Simulation summary

ZnCo2MnO4 (Pm) by LDA+U, by the generalised Bloch theorem => spin-spiral stabilisation energy relative to the most stable collinear order (generalised Bloch theorem) 2.6 meV per magnetic atom, spin-spiral period from the generalized Bloch theorem 14.0 angstrom